DFT results

Q: What does r2SCAN+D3(BJ) give for La2TeSeS [P2/m, #10]?
A: The mean Te–neighbor distance (3 nearest neighbors) is 3.094 angstrom and the mean Se–neighbor distance (3 nearest neighbors) is 2.868 angstrom.

Task: estimate the r2SCAN+rVV10 result for W3Te2S4 [P1].
Answer: mean Te–neighbor distance (3 nearest neighbors) 2.729 angstrom

Task: estimate the r2SCAN+D3(BJ) result for Al4Te3SeAt4 [P1, #1].
Answer: mean Te–neighbor distance (3 nearest neighbors) 2.670 angstrom

Task: estimate the r2SCAN+D3(BJ) result for Pt3Te2Se4 [Cm, #8].
Answer: mean Te–neighbor distance (3 nearest neighbors) 2.640 angstrom

Q: What does r2SCAN+D3(BJ) give for InSb3STe5 [Cm]?
A: The mean Te–neighbor distance (3 nearest neighbors) is 2.977 angstrom.

Q: What does r2SCAN+D3(BJ) give for InGa2Te2Se [Cm, #8]?
A: The mean Te–neighbor distance (3 nearest neighbors) is 2.720 angstrom.

Q: What does r2SCAN+D3(BJ) give for BiSbSTe2 [Cm, #8]?
A: The mean Te–neighbor distance (3 nearest neighbors) is 3.045 angstrom.